DFT results

At the r2SCAN + a Boltzmann size-effect model level, CrB-type VB (space group Cmcm) ((101) top surface, current in that plane and perpendicular to [10-1], single crystal with fully diffuse surfaces) (remark: not checked against measurements; its bulk resistivity comes from a calculation that missed its lab check) shows an electrical resistivity at T = 295 K for a square cross-section interconnect line with 5 nm width of 29.7 μΩ cm, an electrical resistivity at T = 295 K for a square cross-section interconnect line with 10 nm width of 19.2 μΩ cm and an electrical resistivity at T = 295 K for a square cross-section interconnect line with 20 nm width of 13.8 μΩ cm. At the r2SCAN meta-GGA level, a-In-Ga-Zn-O (In:Ga:Zn = 1:4:1) containing an O_i defect (at a site where it rests at charge 0 as a peroxide ion, with O bonded to Zn at 1.96 Å, Ga at 2.08 Å, and O bonded to Ga at 1.88 Å, Zn at 2.08 Å) (remark: a learned potential made the glass; not checked against measurements, and a related check on crystals missed; one site in one model) shows a transition level (2-/0) above Ev of 1.25 eV. At the r2SCAN+rVV10 level, zb-Ga0.75Sc0.25N:B with B on 8.33% of cation sites (stress-free, Ga32Sc12B4N48 SQS supercell, one configuration) (remark: not checked against measurements) shows a unit-cell parameter a of 4.530 Å. According to r2SCAN+rVV10, the band of the bend of SiH bonded to three Si (4 modes per cell) at the reacting site before the step PH3(g) → PH2* + H* (at two bonded surface atoms (bare Si and bare Si)) on (110)-oriented silicon with hydrogen surface termination outside the reaction site (lateral cell size 1.3 nm²) (remark: not checked against measurements; this method's intensities are noisy on Si and Ge, and weak ones by twofold or more) has an infrared intensity I⊥ (per cell, field perpendicular to the surface plane) of 2.2 km/mol. At the r2SCAN ΔSCF on r2SCAN+rVV10 geometries level, an N atom (bonded to H and 2 Si) of intact adsorbed SiMe3(NHSiMe3) on Ru(0001), with a quarter layer of O in hcp hollows (2×2) (coverage 0.99 per nm²) (remark: its lab check passed, but had no case like this) shows a N 1s core-electron binding energy (CEBE) from EF on a scale anchored to one measured line of 397.51 eV. According to binary-encounter-Bethe (BEB) theory on Hartree-Fock orbitals with an ωB97M-V threshold, gaseous GaH2(NH2) (name: amidodihydridogallium) (remark: not checked against measurements) has a k_ion (Maxwellian electrons, kBT = 2 eV) of 1.8e-16 m³/s, a k_ion (Maxwellian electrons, kBT = 3 eV) of 1.5e-15 m³/s, a k_ion (Maxwellian electrons, kBT = 5 eV) of 9.2e-15 m³/s and a k_ion (Maxwellian electrons, kBT = 10 eV) of 4.6e-14 m³/s. At the optB88-vdW//rev-vdW-DF2 level, the reaction Cu(acac)2* → Cu(CH3C(O)CHC(CH2)O)(acac)* + H* on Al-terminated θ-CuAl2(001) precovered with 3.8 CH3 per nm² (1.83 nm² cell, acac: acetylacetonate) (remark: the same calculation in rev-vdW-DF2 missed its lab check on clean surfaces' barriers; the surface itself rearranges; it may split as it lands; the search may have missed a lower arrangement of the layer) shows a forward activation barrier from the adsorbed reactant of 0.95 eV. At the r2SCAN + transition-state theory with r2SCAN vibrations level, ScSi (space group Cmcm) (0.2 at.% excess Si) (remark: this method missed its lab check on diffusion in compounds; a lower path may exist) shows a diffusion activation energy Q of Si along [010] for net transport, not tracer diffusion, at 300 °C of 2.46 eV, a log10 D_Si (cm²/s) at 100 °C, ∥ b, net transport, not tracer of -38.2, a log10 D_Si (cm²/s) at 300 °C, ∥ b, net transport, not tracer of -26.7, a log10 D_Si (cm²/s) at 400 °C, ∥ b, net transport, not tracer of -23.5, a pre-exponential D0 for net mass transport of Si along [010], non-tracer of 8e-06 cm²/s and an activation volume for net-transport (non-tracer) diffusion of Si along the b axis of 1.28 atomic volumes.